Simulation summary

- pristine Rh(111), tricarbonyl(trimethylenemethane)ruthenium adsorbed on a full inhibitor layer of (dimethylamino)trimethylsilane (bound by SiMe3(NMe2) → SiC5H14N* + ½ H2; 2.0 per nm²), 0.99 nm² surface unit cell, gas-phase pressure of 10 Pa: transition-state theory on optB88-vdW//r2SCAN+rVV10 (remark: not checked against measurements; its electronic state is in doubt; r2SCAN+rVV10's magnetism here may be an artefact; with estimated vibrations) log10 of the equilibrium fractional coverage by the intact molecule at 250 °C, ignoring reactions -5.6
- a-HfO2 with an OH site density of 6.7 sites/nm², (cyclopentadienyl)trimethoxohafnium adsorbed on a full inhibitor layer of (dimethylamino)trimethylsilane (bound by SiMe3(NMe2) + H* → SiC3H9* + C2H7N; 2.5 per nm²), 1.19 nm² surface unit cell, gas-phase pressure of 10 Pa: transition-state theory on r2SCAN+rVV10 (remark: not checked against measurements; one patch of a glass that a learned potential made; with estimated vibrations) log10 of the equilibrium fractional coverage by the intact molecule at 250 °C, ignoring reactions -6.7
- bare Pt(111), reaction C4H10O3P* → C4H9O3P + H* at a full inhibitor layer of butylphosphonic acid (bound by BuPO3H2 → PC4H10O3* + ½ H2; 4.8 per nm²), 1.67 nm² cell: transition-state theory on r2SCAN+rVV10 (remark: this method missed its lab check on layers' densities and losses; faster ways of decomposing weren't searched; other bonds change too; the reference surface relaxed to a lower form) log10 of the net turnover frequency in s⁻¹ at 150 °C, neglecting competing reactions -14.7, log10 of the net turnover frequency in s⁻¹ at 250 °C, neglecting competing reactions -7.7, log10 of the net turnover frequency in s⁻¹ at 350 °C, neglecting competing reactions -3.0, log10 of the net turnover frequency in s⁻¹ at 450 °C, neglecting competing reactions 0.3
- pristine Ru(0001), (cyclopentadienyl)tris(dimethylamido)hafnium adsorbed on a full inhibitor layer of 1-octanethiol (bound by OctSH → C8H17S* + ½ H2; 5.7 per nm²), less one molecule per cell,, 1.57 nm² surface unit cell, gas-phase pressure of 10 Pa: transition-state theory on r2SCAN+rVV10 (remark: not checked against measurements; the reference layer relaxed to a lower form; with estimated vibrations) log10 of the equilibrium fractional coverage by the intact molecule at 250 °C, ignoring reactions -10.4
- amorphous Si3N4 surface with 4.3 NH2 nm⁻² and 4.3 NH nm⁻², reaction [C7H5O2]* + MoO2Cl2 → Cl* + [C7H5O2]MoO2Cl at a full inhibitor layer of benzoic acid (bound by PhCOOH + NH2* → C7H5O2* + NH3; 4.3 per nm²), less one molecule per cell,, 1.16 nm² surface unit cell, gas-phase pressure of 10 Pa: transition-state theory on r2SCAN+rVV10 (remark: not checked against measurements; an unconfirmed saddle; its edge-sharing tetrahedra may be unusually reactive; one patch of a glass that a learned potential made; the slab has a lower form; with estimated vibrations) log10 of the rate constant from the adsorbed state in s⁻¹ at 400 °C -2.1
- a-SiO2 with an OH site density of 4.1 sites/nm², reaction O-[C3H9Si]* + Cu(hfac)2 → O-Cu(hfac)* + [C3H9Si]hfac (Cu(hfac)2 = bis(hexafluoroacetylacetonato)copper) at a full inhibitor layer of (dimethylamino)trimethylsilane (bound by SiMe3(NMe2) + H* → SiC3H9* + C2H7N; 2.8 per nm²), less one molecule per cell,, in-plane cell area 1.45 nm²: optB88-vdW//r2SCAN+rVV10 (remark: not checked against measurements; one patch of a glass that a learned potential made; the slab has a lower form) reaction energy before product desorption, relative to the separated reactants 0.55 eV, reaction energy to the fully separated products, referenced to the separated reactants 1.22 eV
- Si(100)-(2×1), with one OH and one H on each dimer, and every OH on the same side of the row, reaction Si-H* + RuCp2 → Si-Ru(C5H5)* + CpH (with further changes of bonds; RuCp2 = bis(cyclopentadienyl)ruthenium), 1.18 nm² cell, gas at 10 Pa: transition-state theory on r2SCAN+rVV10 (remark: this method missed its lab check on sticking probabilities; other bonds change too) log10 of the net turnover frequency in s⁻¹ at 150 °C, neglecting competing reactions -18.2, log10 of the net turnover frequency in s⁻¹ at 250 °C, neglecting competing reactions -14.5, log10 of the net turnover frequency in s⁻¹ at 350 °C, neglecting competing reactions -12.0, log10 of the net turnover frequency in s⁻¹ at 450 °C, neglecting competing reactions -10.2
- pristine W(110), reaction WF6 → WF5* + F* at a full inhibitor layer of acetic acid (bound by AcOH → C2H3O2* + ½ H2; 7.4 per nm²), less one molecule per cell,, 1.48 nm² surface unit cell, gas-phase pressure of 10 Pa: transition-state theory on optB88-vdW//r2SCAN+rVV10 (remark: not checked against measurements; from a constrained structure, not a true saddle; the inhibitors move aside, over an unknown barrier; with estimated vibrations) log10 of the backward rate constant (s⁻¹) at 400 °C 3.0
- pristine Cu(111), reaction Ru(tmm)(CO)3 → Ru(tmm)(CO)2* + CO* (Ru(tmm)(CO)3 = tricarbonyl(trimethylenemethane)ruthenium) at a full inhibitor layer of 1,2,4-triazole (bound by triazole → C2H2N3* + ½ H2; 5.4 per nm²), 1.48 nm² surface unit cell, gas-phase pressure of 10 Pa: transition-state theory on optB88-vdW//r2SCAN+rVV10 (remark: not checked against measurements; a spectator ligand has slipped on or left its metal; the inhibitors move aside, over an unknown barrier; with estimated vibrations) log10 of the net turnover frequency in s⁻¹ at 150 °C, neglecting competing reactions -20.0, log10 of the net turnover frequency in s⁻¹ at 250 °C, neglecting competing reactions -16.4, log10 of the net turnover frequency in s⁻¹ at 350 °C, neglecting competing reactions -13.9
- TiN(111) capped by 1 ML O in the next-layer N positions, with one in three O bearing H, reaction O-[C6H11]* + Hf(NMe2)4 → O-Hf(NMe2)3* + [C6H11]NMe2 (Hf(NMe2)4 = tetrakis(dimethylamido)hafnium) at a full inhibitor layer of 3-hexyne (bound by hexyne + H* → C6H11*; 3.1 per nm²), less one molecule per cell,, 1.62 nm² surface unit cell, gas-phase pressure of 10 Pa: transition-state theory on r2SCAN+rVV10 (remark: not checked against measurements; a surface atom is drawn up, over an unknown barrier; from a constrained structure, not a true saddle; other bonds change too; the final products' energy is unknown; with estimated vibrations) log10 of the net turnover frequency in s⁻¹ at 150 °C, neglecting competing reactions -39.0, log10 of the net turnover frequency in s⁻¹ at 250 °C, neglecting competing reactions -32.6, log10 of the net turnover frequency in s⁻¹ at 350 °C, neglecting competing reactions -28.2
- pristine Co(0001), reaction C2H5O* → C2H5* + O* at a full inhibitor layer of ethanol (bound by EtOH → C2H5O* + ½ H2; 5.4 per nm²), in-plane cell area 1.47 nm²: rev-vdW-DF2//r2SCAN+rVV10 (remark: r2SCAN+rVV10 missed its lab check on layers' densities and losses) energy barrier to reaction 1.32 eV
- amorphous Al2O3 with 7.2 F per nm², reaction Mo(PhEt)2 → Mo(PhEt)* + PhEt (Mo(PhEt)2 = bis(ethylbenzene)molybdenum), 2.22 nm² cell: r2SCAN+rVV10 (remark: one patch of a glass that a learned potential made; the saddle covers only part of the step; the slab has a lower form) Bader charge of the reacting F atom at the transition state -0.88 e, Bader charge of the reacting Mo atom at the transition state 1.27 e
- amorphous MoO3 slab with a surface OH density of 4.1 per nm², modeling the native oxide on molybdenum, reaction MoCl5 → MoCl4* + Cl* at a full inhibitor layer of bis(dimethylamino)dimethylsilane (bound by SiMe2(NMe2)2 + H* → SiC4H12N* + C2H7N; 2.0 per nm²), in-plane cell area 1.46 nm²: optB88-vdW//r2SCAN+rVV10 (remark: not checked against measurements; a product has no bond to the surface, and might desorb; a surface atom is drawn up, over an unknown barrier; one patch of a glass that a learned potential made) reaction energy before product desorption, relative to the separated reactants -1.58 eV
- 4H-SiC(0001) surface with one OH group bonded to each topmost Si, reaction O-H* + HfCp(NMe2)3 → O-Hf(NMe2)3* + CpH (HfCp(NMe2)3 = (cyclopentadienyl)tris(dimethylamido)hafnium), in-plane cell area 0.98 nm²: r2SCAN+rVV10 (remark: not checked against measurements; on the hexagonally stacked one of this polytype's two terraces; other bonds change too; the gaseous product is hardly bound there) reaction energy before product desorption, relative to the separated reactants -0.54 eV
- pristine Mo(110), reaction [C6H13S]* + Mo(CO)6 → [C6H13S]Mo(CO)5* + CO at a full inhibitor layer of hexanethiol (bound by HexSH → C6H13S* + ½ H2; 5.9 per nm²), 1.54 nm² surface unit cell, gas-phase pressure of 10 Pa: transition-state theory on optB88-vdW//r2SCAN+rVV10 (remark: not checked against measurements; from a constrained structure, not a true saddle; the final products' energy is unknown; the top may be a constrained point on the way into the layer; with estimated vibrations) log10 of the net turnover frequency in s⁻¹ at 150 °C, neglecting competing reactions -69.8, log10 of the net turnover frequency in s⁻¹ at 250 °C, neglecting competing reactions -57.1, log10 of the net turnover frequency in s⁻¹ at 350 °C, neglecting competing reactions -48.4
- amorphous Ta2O5 carrying chemisorbed O-MoH(C5H5)2* (from MoCp2H2 + O-H*, H2 eliminated), 4.7 OH per nm², reaction MoH(C5H5)2* + H2 → MoH2(C5H5)2* + H* (with that H on an atom that held the fragment, and then MoC10H12 leaves to the gas), 1.27 nm² surface unit cell, gas-phase pressure of 10 Pa: transition-state theory on rev-vdW-DF2//r2SCAN+rVV10 (remark: not checked against measurements; one patch of a glass that a learned potential made; the precursor's own reaction is doubtful; the slab has a lower form) Ea,des of the gaseous product at 250 °C (Arrhenius) 1.07 eV, log10 of the first-order rate constant for desorption of the gaseous product in s⁻¹ at 250 °C 8.2
- wz-CoO(0001) with 5.7 bridging OH nm⁻², as a model of the native oxide on cobalt, reaction MoO2Cl2 → MoO2Cl* + Cl* at a full inhibitor layer of acetylacetone (enol) (bound by Hacac + OH* → C5H7O2* + H2O; 2.8 per nm²), 1.40 nm² surface unit cell, gas-phase pressure of 10 Pa: transition-state theory on HSE06-D3(BJ)//r2SCAN+rVV10 (remark: not checked against measurements; a lower path may exist; from a constrained structure, not a true saddle; its electronic state is in doubt; the top may be a constrained point on the way into the layer; with estimated vibrations) log10 of the rate constant from the adsorbed state in s⁻¹ at 400 °C -4.8
- clean C54-TiSi2(001), reaction Hf(NMe2)4 → Hf(NMe2)3* + NMe2* (Hf(NMe2)4 = tetrakis(dimethylamido)hafnium) at a full inhibitor layer of ethanol (bound by EtOH → C2H5O* + H*; 5.1 per nm²), less one molecule per cell,, in-plane cell area 1.57 nm²: optB88-vdW//r2SCAN+rVV10 (remark: not checked against measurements; the slab has a lower form) reaction energy before product desorption, relative to the separated reactants 0.29 eV
- amorphous TiO2 surface with 4.1 OH groups per nm² after tetrakis(dimethylamido)molybdenum reacts with O-H* to form O-Mo(NMe2)3* and release dimethylamine, reaction Mo(NMe2)3* + H2 → MoH(NMe2)2* + HNMe2, in-plane cell area 1.46 nm²: r2SCAN+rVV10 (remark: one patch of a glass that a learned potential made; the precursor's own reaction is doubtful) dTS(H–N) of the bond formed in the reaction 1.32 Å, dTS(Mo–H) of the bond formed in the reaction 1.88 Å, H-H distance at the transition state, for a bond that the reaction breaks 1.06 Å, Mo–N separation at the saddle point for the bond that breaks 2.07 Å, lower bound on the imaginary frequency of the transition state 1146 cm-1, zero-point correction to the TS energy referenced to the separated reactants 0.14 eV
- Si0.5Ge0.5(100)-(2×1) with the dangling bond of each dimer atom saturated by one H, RuO4 adsorbed, in-plane cell area 1.22 nm²: r2SCAN+rVV10 (remark: a lower, reacted state exists; one random arrangement of the alloy) closest O···Ge contact, O of the molecule to Ge of the surface 2.86 Å
- hydroxylated monoclinic ZrO2(-111), with 4.5 bridging OH per nm², carrying the product of O-H* + MoO2(acac)2 → O-MoO2(acac)* + Hacac, reaction MoO2(acac)* + H2 → MoHO(OH)(acac)*, 1.33 nm² cell: r2SCAN+rVV10 (remark: not checked against measurements) Ea from the adsorbed state 1.45 eV, transition-state level, with the zero of energy at the separated reactants 1.27 eV, reaction energy before product desorption, relative to the separated reactants 0.41 eV
- Cu2O(100) with 5.6 bridging OH per nm² (a model of copper's native oxide), carrying the product of O-H* + MoO2(acac)2 → O-MoO2(acac)* + Hacac, H2 adsorbed, 1.43 nm² cell: r2SCAN+rVV10 (remark: not checked against measurements; the precursor's own reaction is doubtful) ΔE_ads for the molecularly adsorbed state (negative = stable) -0.12 eV